Simulation summary

With dielectric-dependent PBE0, we obtain for a GaN channel with an a-Si0.5Zr0.5O1.22N0.52 dielectric (remark: a learned potential made the glass) a theoretical gate dielectric bandgap of 4.871 eV.
With dielectric-dependent PBE0, we obtain for a 4H-SiC channel with an a-Zr0.6Ga0.4O1.8 dielectric (remark: a learned potential made the glass) a theoretical gate dielectric bandgap of 5.524 eV.
Calculations on a 4H-SiC channel with an a-Zn0.6Zr0.4O1.4 dielectric with dielectric-dependent PBE0 (remark: a learned potential made the glass) yield a theoretical gate dielectric bandgap of 4.584 eV.
Calculations on amorphous Ge2Nd2O7 on 4H-SiC with dielectric-dependent PBE0 (remark: a learned potential made the glass; 4f levels left out) yield a theoretical gate dielectric bandgap of 5.441 eV.
Calculations on a GaN channel with an a-B0.6Al0.4O1.5 dielectric with dielectric-dependent PBE0 (remark: a learned potential made the glass) yield a theoretical gate dielectric bandgap of 8.820 eV.
With dielectric-dependent PBE0, we obtain for a 3C-SiC channel with an a-Tm2O3 dielectric (remark: a learned potential made the glass; this method failed its lab check; 4f levels left out) a theoretical gate dielectric bandgap of 5.657 eV.
Calculations on amorphous Al0.8Ta0.2O1.7 on Si with dielectric-dependent PBE0 (remark: a learned potential made the glass; this method failed its lab check) yield a theoretical gate dielectric bandgap of 7.098 eV.
Calculations on a GaN channel with an a-Ta0.9Zr0.1O2.45 dielectric with dielectric-dependent PBE0 (remark: a learned potential made the glass) yield a theoretical gate dielectric bandgap of 5.624 eV.
With dielectric-dependent PBE0, we obtain for a 4H-SiC channel with an a-B0.8Mg0.2O1.4 dielectric (remark: a learned potential made the glass) a theoretical gate dielectric bandgap of 8.943 eV.
Calculations on a Si channel with an a-Hf0.5Ti0.5O1.22N0.52 dielectric with dielectric-dependent PBE0 (remark: a learned potential made the glass; this method failed its lab check) yield a theoretical gate dielectric bandgap of 3.445 eV.
With dielectric-dependent PBE0, we obtain for amorphous Mg0.7Hf0.3O1.3 on Si (remark: a learned potential made the glass; this method failed its lab check) a theoretical gate dielectric bandgap of 5.998 eV.
Calculations on a GaN channel with an a-Hf0.5Sc0.5O1.27N0.32 dielectric with dielectric-dependent PBE0 (remark: a learned potential made the glass) yield a theoretical gate dielectric bandgap of 4.716 eV.